Simulation summary

| crystal | space group | case | method | result |
|---|---|---|---|---|
| (CO2)(SO2F2) | No. 113 | - | r2SCAN+rVV10 | mass density 2.21 g cm⁻³; decomposition energy ΔEd (compound minus competing phases) 11 meV/atom; cohesive energy 4.55 eV atom⁻¹ |
| HfZr2Ni2 | No. 58 | N interstitial | DFT-r2SCAN | N–host binding energy for a single guest atom 4.28 eV; relaxation volume of one N interstitial 0.8 Å^3; total magnetic moment of the cell with one extra N atom relative to the pristine cell 0.00 μ_B |
| Hf12O23 | No. 1 | spin-restricted | DFT-r2SCAN | mass density 10.08 g cm⁻³; cohesive energy 7.77 eV atom⁻¹ |
| Zn2SI2 | P3m1 | - | r2SCAN+rVV10 | formation enthalpy -0.6 eV atom⁻¹ |